{"compound": "TaSiAs", "space_group": "P4/nmm", "method": "DFT-r2SCAN", "ρ [g cm⁻³]": 9.77, "formation energy ΔE_cp relative to the most competing phases [meV atom⁻¹]": -48, "cohesive energy [eV atom⁻¹]": 5.71, "N(E_F) [per eV per atom]": 0.24}
{"compound": "Co11Ir2", "space_group": "R-3m, rhombohedral", "method": "DFT-r2SCAN", "net spin moment [μB/atom]": 0.00}
{"compound": "HfSi (hafnium monosilicide)", "space_group": "Cmcm, orthorhombic", "system": "(010) surface plane", "method": "DFT-PBEsol", "vacuum work function [eV]": 4.52}
{"compound": "K27NaLi4Si32", "space_group": "R3, rhombohedral", "method": "r2SCAN+rVV10", "ρ [g cm⁻³]": 1.75, "formation energy ΔE_cp relative to the most competing phases [meV atom⁻¹]": 7, "cohesive energy [eV atom⁻¹]": 3.08}